a-HfO2 (6.7 OH/nm²), reaction O-[C6H11]* + Ru(EtCp)2 → O-Ru(EtCp)* + [C6H11]EtCp (Ru(EtCp)2 = bis(ethylcyclopentadienyl)ruthenium) at a full inhibitor layer of 3-hexyne (bound by hexyne + H* → C6H11*; 2.5 per nm²), slab cell with a surface area of 1.19 nm²; r²SCAN+rVV10 (remark: an unconfirmed saddle; one patch of a glass that a learned potential made); reacting C-C distance at the transition state 2.05 Å; reacting Ru-O distance at the transition state 2.17 Å; reacting C-O distance at the transition state 1.41 Å; reacting Ru-C distance at the transition state (shortest of 5) 2.14 Å; reacting Ru-C distance at the transition state (longest of 5) 3.03 Å